According to r2SCAN, IrVO4 (Cmmm) has a magnetic moment of 0.11 μB/atom.
According to HSE06, L10 MnIr (+2.25% uniaxial deformation along [001]) has a magnetic moment of 0.07 μB/atom.
At the r²SCAN+rVV10 level, PdCo2Mn (P4mm) (at p = 6 GPa) shows a magnetic moment of 1.94 μB/atom.
At the LDA level, tetragonal perovskite RuSrO3 (I4/mcm) shows a magnetic moment of 0.27 μB/atom. As measured, RuSrO3 (Pnma) has a saturation moment per atom of 0.32 μB.
According to LDA, CrIn2N3 (C2/m) has a magnetic moment of 0.00 μB/atom.
At the r2SCAN level, MgNiO2 (I41/amd) (+2% biaxial strain in the (001) plane, other dimensions held) (remark: not the ground state) shows a magnetic moment of 0.50 μB/atom.
According to LDA (VWN), Fe3Al2Si (P-3m1) has a magnetic moment of 0.00 μB/atom.
At the v2-sregTM level, Pt2TiSe4Te2 (P-3m1) (+2% uniaxial deformation along [11-20]) shows a magnetic moment of 0.03 μB/atom.
According to PBEsol+U, Sr2Cr2OTe2F2 (I4/mmm) (at 12 GPa) has a magnetic moment of 0.89 μB/atom.
According to HSEsol, wolframite-type MoNiO4 (remark: not the ground state) has a magnetic moment of 0.33 μB/atom.
According to LDA+SOC, gamma′-AlNi3 (+2% uniaxial deformation along [001]) has a magnetic moment of 0.14 μB/atom. Experimentally, unstrained AlNi3 (Pm-3m) has a saturation moment per atom of 0.0563 μB (magnetization measurement).
At the rVV10 level, SnMoVTiS8 (P2/m) shows a magnetic moment of 0.10 μB/atom.
According to HSE06, CrAlSe3 (Cmc21) has a magnetic moment of 0.60 μB/atom.
At the BLYP level, Zn2NiSi (I4/mmm) (lattice fixed to that of NiCu2Si) shows a magnetic moment of 0.00 μB/atom.
At the HSEsol level, Co3NiCu8 (P-3m1) shows a magnetic moment of 0.57 μB/atom.
At the r2SCAN level, CrCuO2 (Cmcm) (at p = 3 GPa) shows a magnetic moment of 0.00 μB/atom.
According to r2SCAN, Pt2PdCoN (P4/mmm) (lattice fixed to that of CoPdNi2N) has a magnetic moment of 0.45 μB/atom.
At the LDA+U level, MnCd2I5Cl (Cm) (+3% axial strain along [100] at fixed cross-section) shows a magnetic moment of 0.56 μB/atom.
At the r2SCAN level, Mn3HgSTe3 (Amm2) (lattice fixed to that of HgZn3STe3) shows a magnetic moment of 1.87 μB/atom.
At the r²SCAN+rVV10 level, NiRe2O8 (P-3m1) (+3% biaxial strain in the (0001) plane) shows a magnetic moment of 0.18 μB/atom.
According to B1WC, cubic FeNaCs2Cl6 has a magnetic moment of 0.50 μB/atom.
According to HSE06+D3(BJ), CuF3 (C2/m) (-1.6% biaxial strain in the (001) plane) has a magnetic moment of 0.50 μB/atom.
At the PBEsol level, Fe3Mo3Pt2 (R32) shows a magnetic moment of 0.40 μB/atom.
At the LDA level, FeCl4 (Cmmm) shows a magnetic moment of 0.00 μB/atom.
According to HSE06, InRh2Fe (R-3m) (biaxial ε_∥ = +2%, (0001) plane) (remark: not the ground state) has a magnetic moment of 0.00 μB/atom.
According to PBEsol+SOC, CoFeNb10 (I4/mmm) has a magnetic moment of 0.08 μB/atom.
According to r²SCAN+rVV10, ZnAuTi (P4mm) has a magnetic moment of 0.31 μB/atom.
According to HSE06, Ag3Ni2 (R-3m) (lattice fixed to that of Pt2Ag3) has a magnetic moment of 0.43 μB/atom.
According to r2SCAN, A15 AlV3 has a magnetic moment of 0.43 μB/atom.
At the PBEsol level, Fe2P2O7 (C2/m) shows a magnetic moment of 0.73 μB/atom.
At the r2SCAN level, Ni5Co3 (P2/m) shows a magnetic moment of 1.15 μB/atom.
At the mBEEF level, NiCo2Sc3 (P4/mmm) shows a magnetic moment of 0.15 μB/atom.